[ωB97M-V/SMD//B3LYP-D4] first transition state in the aqueous cleavage of the Si-C bond of Si(OSiH3)2(OH)-CH3 (a cluster model of a low-k organosilicate) by water (helped by NH3), 3 further explicit waters, etchant at 1 mol/L, associative path; at this point: Si-O forms and H transfer: Si-C WBO (bond to leaving group) = 0.79, IAO charge on the central Si atom = 1.76 e, q_IAO(leaving C) = -0.91 e, Wiberg index for the partially formed Si-O bond = 0.38
[HSE] HfO2 [Pca21], Ta on Hf's site, charge -1, spin 1, about C1 symmetry, nucleus: Ta with 7 O at 2.12 to 2.31 Å, part of the defect and with the most spin (remark: transition-metal guests' couplings missed their lab check; much of the isotropic part may be the PAW potential's error; the PAW potential made test molecules' isotropic parts too large; the electron may be partly the host's own; the orbital term is left out, and may be large; the isotropic part lacks core polarization; in a test radical the isotropic part was over 25% off the all-electron value): A_iso(¹⁸¹Ta) = -461 MHz
[transition-state theory with Eckart tunneling on r²SCAN-D4//ωB97X-D3(BJ)] gas-phase abstraction Ir(acac)3 + OH → Ir(CH3C(O)CHC(CH2)O)(acac)2 + H2O, acac: acetylacetonate (remark: not checked against measurements): log10(k∞/cm³ molecule⁻¹ s⁻¹) at 100 °C = -9.3, log10(k∞/cm³ molecule⁻¹ s⁻¹) at 200 °C = -9.4, log10(k∞/cm³ molecule⁻¹ s⁻¹) at 300 °C = -9.8, log10(k∞/cm³ molecule⁻¹ s⁻¹) at 400 °C = -10.1
[HSE06-D3(BJ)//r²SCAN+rVV10] clean InN (10-10) facet, neutral B atom on In's site, 1.61 nm² cell (remark: r2SCAN+rVV10 missed its lab check): E_seg (layer 6 → top layer), negative if favorable = -2.64 eV, segregation energy from the sixth atomic layer to the second atomic layer, negative if favourable = -1.05 eV, ΔE_seg(L6→L3), negative for favourable segregation = -0.24 eV, fourth-layer segregation energy, referenced to the sixth layer, negative if favourable = -0.18 eV
[LAK on r²SCAN geometries] non-crystalline In-Zn oxide of metal composition In:Zn = 5:1, O atom (bonded to 4 In; 3.61 Å from the defect) at interstitial H (charge -1; as a hydroxyl; nearest metals In at 2.4 Å, In at 2.7 Å, In at 2.8 Å, In at 2.8 Å and Zn at 3.2 Å) (remark: such values missed their lab check; a learned potential made the glass; it may ionize in a larger cell; metals trap two of the electrons, and in HSE06 such forms are almost never as stable as charge +1; includes a lasting rearrangement of the glass): ¹⁷O quadrupole coupling constant (C_Q) = -3.35 MHz
[r²SCAN] Zr-substituted GaN (P63mc, Ga-site dopant fraction 2.78%, dopant concentration 1.2×10²¹ cm⁻³), periodic array of neutral dopants, at the undoped r2SCAN lattice, no spin-orbit coupling (remark: the same calculation in HSE06 missed its lab check): Moss–Burstein shift from rigid-band filling of the pure host to the same electron concentration = 1.526 eV, Drude effective mass of the dopant-free host with as many conduction electrons, modelled with rigid bands = 0.463 m_0, rigid-band unscreened plasma energy of the pristine host at equal electron density = 1.91 eV
[PBEsol on HSE06 geometries] α-Al2O3 [R-3c], Ca on Al's site next to F on O's site, charge +1, spin 1/2, about C1 symmetry, nucleus: Al with 6 O at 1.80 to 2.17 Å, 2.17 Å from the atom with the most spin (remark: the isotropic part lacks core polarization): ²⁷Al Fermi contact coupling A_iso = -14.0 MHz, ²⁷Al anisotropic hyperfine constant b (A∥ = a + 2b) = 0.06 MHz
[r²SCAN] interstitial H near the interface of amorphous La2O3 on amorphous SiO2, 1.8 Å into the amorphous La2O3 from interface 2, bonded to 1 O at charge +1, bonded to 3 La at charge -1, Fermi level at the VBM of amorphous La2O3, against H2 molecules (remark: one site in one model; includes a wider rearrangement of the stack; not converged with the cell's size; not checked against measurements): formation energy of the defect with charge q = +1 = -2.24 eV
[DD-r²SCAN] monoclinic gallium sesquioxide, native oxygen interstitial (O_i), net spin 0 μB at charge 0 and 1 μB at charge -1, in a metastable form at charge 0 (remark: a lower electronic state was found; one charge is never the lowest (negative U); from an extrapolated curve; such values missed their lab check): E_rel (q = -1, from the q = 0 geometry) = 5.09 eV
[HSE06 ΔSCF on r²SCAN+rVV10 geometries] α-cristobalite SiO2(101) with 4.9 Q³ silanols/nm², Al atom (bonded to 3 N, and to O of the surface) of intact adsorbed Al(NEt2)3, coverage 0.61 per nm² (remark: its lab check passed, but had no case like this; its calibration, in a metal, may not carry over; at best metastable, as a reacted form is lower): Al 2p3/2 core-level binding energy (CLBE, from the surface's pre-adsorption vacuum level, aligned to one measured peak) = 79.03 eV
[r²SCAN+rVV10] otherwise uncovered (10-10) surface of AlN, reaction Ga(CH3)2* → GaCH3* + CH3* (decomposition of an adsorbed fragment; the group's CH3 moves to a surface Al atom that is three or more bonds from its site, and its Ga atom bonds to a surface N atom that is two bonds from its site) at two bonded surface atoms (Al-H and N-Ga(CH3)2), 1.23 nm² cell: Bader partial charge of the reacting nitrogen atom at the transition state = -2.39 e, Bader partial charge of the reacting aluminum atom at the transition state = 2.48 e, Bader partial charge of the reacting gallium atom at the transition state = 1.43 e, Bader partial charge of the reacting carbon atom at the transition state = -0.74 e
[HSE06 on r²SCAN+rVV10 geometries] Al-Nb co-doped Pbcn HfO2 (6.25 cat.% Al, 6.25 cat.% Nb), clamped to the polar phase's (001) plane at 0% biaxial strain, in its own lowest orientation, one quasi-random Hf28Al2Nb2O64 cell (remark: not checked against measurements): energy relative to the polar o-phase (Pca2_1) film = -12.0 meV per formula unit